Calculated properties

crystal	space group	functional	result
monoclinic ZrInAgSe₃	P2₁/m, #11	r²SCAN+rVV10	shear modulus 18.0 GPa; Young's modulus 46.7 GPa; Poisson ratio 0.30; density 6.13 g/cm³; hydrostatic bulk modulus 37.1 GPa; universal anisotropy index 1.9
NbS2	R-3m	r²SCAN+rVV10	colour CIELAB (L*) 66; colour CIELAB (a*) 9; colour CIELAB (b*) 25; colour CIELAB (C*) 26